AuAg<sub>3</sub>Se<sub>2</sub> in R32, No. 155, -1% uniaxial strain along [11-20] by DFT (PBEsol) -> lowest optical phonon at the zone centre (negative if imaginary) 55.72 cm⁻¹